Simulation summary

According to DFT-r2SCAN, KCo4Se4 (No. 139) has an average volume per atom of 20.8 A^3/atom.